Computed values

With r2SCAN meta-GGA, we obtain for Rh3ZrHf2 (space group P-3m1) a nearest neighbours (Hf–Rh) of 2.71 Å and a nearest neighbours (Zr–Rh) of 2.90 Å.